Calculated properties

La3Zr2N4 (space group P-3m1)
functional: LDA
computed bandgap energy: 0.00 eV

TiNbAl6 (space group P4/mmm)
functional: SevenNet-0 (machine-learned potential)
volume: 16.0 Å³/atom

Ta4WMo (space group Amm2)
functional: PET-OMat-S (machine-learned potential)
formation energy per atom: -0.10 eV atom⁻¹

Ga2BP3 (space group P3m1)
functional: PBEsol
remark: without LO-TO splitting
maximum zone-center phonon frequency (no LO-TO splitting): 720 cm^-1

AcSBr (space group P4/nmm), under uniaxial strain of -2.4% in the [001] direction
functional: r2SCAN
lattice constant a: 5.153 angstrom
unit-cell edge length c: 7.163 angstrom
density: 5.919 g/cm³
mean nearest-neighbour distance: 3.087 angstrom
minimum first-shell distance around S: 2.963 angstrom
longest center-to-vertex distance in the S coordination polyhedron: 2.963 angstrom

Cd2MgHg2ZnS6 (space group Cm)
functional: PBEsol
remark: doubtful
orientationally averaged electronic relative permittivity εr,∞: 6.877
directionally averaged long-wavelength refractive index: 2.623

Cu2Fe2Te3S (space group C2)
functional: AM05
remark: not the ground state
total magnetic moment per atom: 0.60 μB/atom

PbAg2Se2 (space group P-3m1)
functional: HSE06
computed bandgap energy: 0.98 eV

Na2LiPO4 (space group I-42m)
functional: HSE06+BSE
Eb (lowest direct exciton): 1.472 eV
refractive index at 589 nm including excitonic effects: 1.595

ZrW2N3 (space group Cm)
functional: PBEsol
lowest ω_opt(Γ) (< 0 if imaginary): 160.9 cm^-1
total EPC strength λ: 0.649
average distance an electron travels between collisions at 300 K: 4.372 nm

Ta3Mo5 (space group C2)
functional: EAM (force field)
GH: 99.54 GPa
Young's modulus (Voigt–Reuss–Hill average): 261.8 GPa
ν (Hill average): 0.315
speed of sound (longitudinal, polycrystalline): 5.340 km/s
polycrystalline shear wave velocity: 2.774 km/s
θD from elastic constants: 363.7 K

Ti2ZnGe (space group P4/mmm)
functional: HSEsol
near-Fermi-level density of states (DOS, window half-width ≈ 0.2 eV): 0.433 states/eV per atom
Fermi-surface average of vF: 5.641 10⁵ m/s
GH: 85.06 GPa
Young's modulus (Voigt–Reuss–Hill average): 212.6 GPa
elastic constant C11: 220.0 GPa
elastic constant C12: 100.3 GPa

KSr2AsO (space group P4/mmm)
functional: SevenNet-l3i5+D3(BJ) (machine-learned potential)
volume: 24.9 Å³/atom

ZnGa2SnN4 (space group Pmm2)
functional: HSE06
computed bandgap energy: 1.07 eV

Si5Sn (space group I-4m2)
functional: PBEsol
formation energy per atom: 0.09 eV atom⁻¹

YInSe2 (space group R3m)
functional: r2SCAN
hole effective mass mh* harmonically averaged over directions: 0.255 m0

TiZnIn2 (space group P4/mmm), in the unit cell of ScZnIn2
functional: HISS
computed bandgap energy: 0.00 eV

Cu5AuGa2 (space group I4/mmm)
functional: r2SCAN
near-Fermi-level density of states (DOS, window half-width ≈ 0.4 eV): 0.292 states/eV per atom
highest Γ-point phonon frequency of the simulation cell: 236.7 cm^-1

Hf3ZrCN3 (space group Pm-3m)
functional: vdW-DF-cx
near-Fermi-level density of states (DOS, window half-width ≈ 0.2 eV): 0.280 states/eV per atom

CoPdNi4 (space group P3m1)
functional: r2SCAN
volume: 11.4 Å³/atom

Sr2MnSnO6 (space group I4/m), +1.2% biaxial strain in the (001) plane
functional: WC
total magnetic moment per atom: 0.30 μB/atom

HfZrRh6 (space group P4/mmm)
functional: r2SCAN
ab-plane electron-phonon resistivity at 300 K: 11.52 uOhm cm
ρc (phonon-limited, 300 K): 11.15 uOhm cm
total EPC strength λ: 0.329
average distance an electron travels between collisions at 300 K: 8.586 nm

EuLiSF (space group P4/nmm)
functional: r2SCAN
GH: 36.24 GPa
Young's modulus (Voigt–Reuss–Hill average): 89.34 GPa
elastic constant C11: 116.0 GPa
elastic constant C12: 21.49 GPa
elastic constant C13: 36.39 GPa
elastic constant C33: 82.82 GPa

HfSSe (space group P3m1)
functional: r2SCAN+D3(BJ)
lattice constant a: 3.690 angstrom
unit-cell edge length c: 24.18 angstrom
density: 6.742 g/cm³
mean nearest-neighbour distance: 2.593 angstrom
minimum first-shell distance around S: 2.541 angstrom
longest center-to-vertex distance in the S coordination polyhedron: 2.554 angstrom

CaCu2P2 (space group P-3m1)
functional: PET-OMAD-S (machine-learned potential)
formation energy per atom: -0.52 eV atom⁻¹

Cd4ZnS3Se2 (space group Imm2)
functional: Stillinger-Weber (force field)
volume: 24.8 Å³/atom

Sr2Fe2OS2Cl2 (space group I4/mmm)
functional: r2SCAN
volume: 19.4 Å³/atom

LaRu2AsP (space group I4mm)
functional: MS1
volume: 18.0 Å³/atom

WRu3 (space group I4/mmm)
functional: PBEsol
volume: 13.9 Å³/atom

Nb2VAu (space group Ama2), in the unit cell of Nb2VRh
functional: HSE06
near-Fermi-level density of states (DOS, window half-width ≈ 0.2 eV): 0.573 states/eV per atom
spin polarisation near the Fermi level: 18.83 %
highest spin moment of any atom: 1.585 Bohr magnetons

B20 manganese monosilicide, (001)-plane biaxial strain: +0.75%
functional: LDA
total magnetic moment per atom: 0.54 μB/atom
lab value: unstrained MnSi (P213): saturation moment per atom 0.2 μB (below Curie temperature)

CoI3 (space group R-3)
functional: vdW-DF-cx
lowest ω_opt(Γ) (< 0 if imaginary): 64.63 cm^-1